Calculated properties

crystal; space group; case; theory; result
Bi7GaSb8O32; C2; -; r2SCAN; E_f -1.50 eV/atom
Co8Ni23Ag; P4/mmm; -; r2SCAN; "site magnetic moment (max.) 2.07 μB; net magnetization 1.10 T; abs(P(E_F)) 73 %; ferromagnetic stabilization energy relative to the lowest competing magnetic order 61 meV per magnetic atom"
Ba2Si5N8; Pmn2_1; -; DD-RSH-CAM with spin-orbit coupling; computed bandgap difference (lowest direct − fundamental, DD-RSH-CAM) 0.00 eV
Sc2MgHf; Pmm2; -; PBEsol; "modulus of rigidity 23 GPa; modulus of elasticity in tension 63 GPa"
HfZr2N; Cmc2_1; C interstitial; r2SCAN; "E_bind (single C interstitial) 1.80 eV; partial atomic volume of a single added C atom 3.2 Å3; C-induced change in net cell magnetic moment (one atom added) 0.00 μB"
Ta3Ni7; P-1; -; r2SCAN; E_f -0.31 eV/atom
AgTe2 (100) surface; Pa-3; -; r2SCAN+rVV10; workfunction 4.99 eV
Cu5Sn2Te7; C2; -; r2SCAN; "ΔE_H* (r2SCAN) -0.12 eV; ΔE_S* (r2SCAN) 0.23 eV; r2SCAN adsorption energy of H relative to that of S -0.34 eV"